First-principles data

Mo$_{2}$SSe$_{2}$Te in P3m1; LDA; calculated VBM–CBM gap: 0.42 eV
NbTaC in P3m1; PW91 (remark: doubtful: it includes the strain energy of another functional's geometry); heat of formation: -0.63 eV per atom